| Formula | Case | Functional | Remark | Result |
|---|---|---|---|---|
| freestanding (100)-oriented ZrO₂ thin film 6 cation layers thick, cut from the ferroelectric orthorhombic Pca2_1 phase | polar axis ∥ c, 1 (3 O → 2 N)/26 Å² per face | r²SCAN+rVV10 | not checked against measurements; the k-mesh can miss a band edge | electron affinity from the bulk CBM, averaged over both surfaces 3.62 eV |
| free-standing rutile (P42/mnm) TiO₂(110) slab with 6 cation layers | 2×1 in-plane supercell, bare slab, 2 La replacing Ti plus 1 O vacancy in a 38 Å² cell, dopants in the film's middle layers | one-shot HSE06 on r²SCAN+rVV10 orbitals and geometries | not checked against measurements; one-shot gaps come out too wide in this compound; the k-mesh can miss a band edge | χ (face with higher E_vac) 4.81 eV; electron affinity χ at the face with the lower vacuum level 4.28 eV; calculated energy band gap (counting any surface states) 3.78 eV |
| a free-standing (100) film of 4 cation layers cut from polar orthorhombic (Pca21) Hf0.5Zr0.5O2 | polar axis c, Hf and Zr in alternate planes, in-plane lattice relaxed, with areas as cut, bare, faces named by its polarization as cut | one-shot HSE06 on r²SCAN+rVV10 orbitals and geometries | not checked against measurements; the film left that phase as it relaxed, and what it became depends on the search; the k-mesh can miss a band edge | electron affinity χ of the positively poled surface 3.02 eV; χ (P⁻ surface) 3.02 eV |
| a free-standing (100) film of 8 cation layers cut from anatase (I41/amd) TiO2 | 2×1 cell, with 2 × (3 O replaced by 2 N) on each face per 72 Å² cell | one-shot HSE06 on r²SCAN+rVV10 orbitals and geometries | not checked against measurements; one-shot gaps come out too wide in this compound; the k-mesh can miss a band edge | EA (average of both surfaces) 3.16 eV; calculated energy band gap (counting any surface states) 3.47 eV |